Neutral Te_Cu in SrScCuTe3 (P21/m) (calculated in a cell of 24 atoms) was studied in r²SCAN, where its average outward displacement of the defect's nearest neighbors equals 0.377 Å and its largest displacement magnitude among host-lattice atoms equals 2.309 Å.
Within r²SCAN, neutral V_Co in Fe2CoPt9 (P4/mmm) (calculated in a cell of 48 atoms) (remark: not the ground state) is found to have an average outward displacement of the defect's nearest neighbors of -0.017 Å and a largest displacement magnitude among host-lattice atoms of 0.032 Å.
Within r²SCAN, a neutral Bi vacancy in Bi2Pd (Fm-3m) (24-atom cell) is found to have an average outward displacement of the defect's nearest neighbors of 0.082 Å and a largest displacement magnitude among host-lattice atoms of 0.129 Å.
Neutral V_S in Cd3ZnSSe3 (Pm) (calculated in a cell of 32 atoms) was studied in r²SCAN, where its average outward displacement of the defect's nearest neighbors equals 0.044 Å and its largest displacement magnitude among host-lattice atoms equals 0.716 Å.
Neutral V_Nb in HfNbSeTe3 (Pm) (calculated in a cell of 24 atoms) was studied in r2SCAN+D3(BJ), where its average outward displacement of the defect's nearest neighbors equals -0.028 Å and its largest displacement magnitude among host-lattice atoms equals 0.108 Å.
A neutral As-on-Ga antisite (site 2 of 3) in Ga3Al5As8 (Pm) (64-atom cell) was studied in r²SCAN, where its average outward displacement of the defect's nearest neighbors equals 0.144 Å and its largest displacement magnitude among host-lattice atoms equals 0.163 Å.
Within GGA-PBEsol, neutral V_Ba (3-fold site) in Ba2Mg2Sb2O (P63/mmc) (calculated in a cell of 42 atoms) is found to have an average outward displacement of the defect's nearest neighbors of 0.234 Å and a largest displacement magnitude among host-lattice atoms of 0.337 Å.
Neutral V_In in CaCu2In (Pmma) (calculated in a cell of 32 atoms) was studied in r²SCAN, where its average outward displacement of the defect's nearest neighbors equals 0.027 Å and its largest displacement magnitude among host-lattice atoms equals 0.109 Å.
Within r²SCAN, neutral V_W (site 1 of 2) in Nb5W3 (P4/mmm) (calculated in a cell of 32 atoms) is found to have an average outward displacement of the defect's nearest neighbors of -0.028 Å and a largest displacement magnitude among host-lattice atoms of 0.033 Å.
Within r²SCAN, a neutral Mg vacancy (6-fold site) in Mg3ZnSn2O8 (Imm2) (28-atom cell) is found to have an average outward displacement of the defect's nearest neighbors of 0.197 Å and a largest displacement magnitude among host-lattice atoms of 0.300 Å.
A neutral V-on-Ge antisite (site 1 of 2) in V12RuGe3 (Pmmm) (32-atom cell) was studied in r²SCAN, where its average outward displacement of the defect's nearest neighbors equals -0.014 Å and its largest displacement magnitude among host-lattice atoms equals 0.030 Å.
Neutral V_Li in LiBH4 (Ama2) (calculated in a cell of 48 atoms) was studied in GGA-PBEsol, where its average outward displacement of the defect's nearest neighbors equals 0.041 Å and its largest displacement magnitude among host-lattice atoms equals 0.465 Å.